Computed values

| compound | symmetry | system | functional | remark | result |
|---|---|---|---|---|---|
| Al(CH₃CH(CH₂)CH₃)Br* → Al(CH₃CH(CH₂)CH₃)* + Br* on the Al-terminated γ-TiAl(110) surface | - | - | harmonic transition-state theory on r²SCAN+rVV10//rev-vdW-DF2 | the same calculation in rev-vdW-DF2 missed its lab check on barriers; the slab's lower magnetic state isn't used | log10 of the forward rate constant in s⁻¹ (200 °C) 10.9; log10 of the forward rate constant in s⁻¹ (300 °C) 11.1; log10 of the forward rate constant in s⁻¹ (400 °C) 11.3; log10 of the backward rate constant in s⁻¹ (300 °C, per site at unit coverages) 11.8 |
| 180° ferroelectric domain wall parallel to (010) in the polar orthorhombic (Pca2_1) phase of Hf₀.₉₁₇Y₀.₀₄₂Nb₀.₀₄₂O₂ | - | tetragonal pattern uninterrupted at the wall, in-register polar layers, 216-site random-alloy model, one configuration only | r²SCAN on r²SCAN+rVV10 geometries | not checked against measurements; the walls aren't all flat | wall energy 338 mJ/m²; mean barrier for the wall to move one step, held flat (with oxygen staying in its cation tetrahedron) 83 mJ/m² |
| monoclinic ZrO₂ | P2₁/c, no. 14 | Li_Zr, net spin moment: 0 μB for charge -1, 1 μB for charge -2 | DD-r²SCAN | one charge is never the lowest (negative U); one vibration describes it poorly; from an extrapolated curve; such barriers missed their lab check, and real ones can be far lower | classical capture barrier from the configuration-coordinate curves (electron capture at charge -1) 0.02 eV; Marcus capture barrier (electron capture at charge -1) 0.00 eV |
| gas-phase reaction TiCp(NMe2)3 → Ti(NMe2)3 + Cp | - | - | a collision-limit estimate on CCSD(T)//PBE0-D3(BJ) | not checked against measurements | log10 of an upper bound on the high-pressure rate constant in s⁻¹ (200 °C) -19.2; log10 of an upper bound on the high-pressure rate constant in s⁻¹ (300 °C) -12.3; log10 of an upper bound on the high-pressure rate constant in s⁻¹ (400 °C) -7.4 |
| adsorption structure of HfCl₄ on dehydrated a-SiO₂ bearing 1.4 free OH nm⁻² and strained, surface-exposed silicon atoms | - | not dissociated, surface concentration 0.69E14 cm-2 | ωB97M-V//r²SCAN+rVV10 | the same calculation in r2SCAN+rVV10 missed its lab check; one small patch, and a learned potential made the glass; the surface is metastable, as it has a lower form; at best metastable, as a reacted form is lower in r2SCAN+rVV10 | adsorption energy (negative if bound) -1.31 eV |
| Si–N bond-breaking reaction between OH⁻ and a cluster mimicking silicon nitride (Si(NH₂)₂F-NH₂) under aqueous conditions | - | with 3 extra explicit water molecules and 1 M etchant, via an associative route | ωB97M-V/SMD//B3LYP-D4 | this method missed its lab check | electronic energy of the third intermediate relative to the separated reactants (adduct) -85.3 kJ/mol; electronic energy of the fourth intermediate relative to the separated reactants (adduct) -87.6 kJ/mol; electronic energy of the fourth transition state relative to the separated reactants (Si-N breaks) -85.2 kJ/mol; electronic energy of the product complex relative to the separated reactants -113.7 kJ/mol |
| initially clean Cu(100) after adsorption of 15.8 H atoms per nm² | - | lateral cell area of 1.01 nm² | RPBE//r²SCAN+rVV10 | a rebuilt layer, which a real surface needn't reach; r2SCAN+rVV10 missed its lab check on level shifts | work function 4.51 eV; change in work function from the unmodified surface 0.17 eV |
| OsO₄ + SiH₄ → OsH(O)₃(SiH₃O) (addition, gas phase) | - | - | ωB97X-D3(BJ) | a species has a lower, rearranged form | Si-H distance (broken bond, in the product) 2.77 Å; Si-H Mayer bond order (broken bond, in the product) 0.00; Os-H distance (new bond in the product) 1.63 Å; Os-H Mayer bond order (new bond in the product) 0.87; Si-O distance (new bond in the product) 1.65 Å; Si-O Mayer bond order (new bond in the product) 1.07 |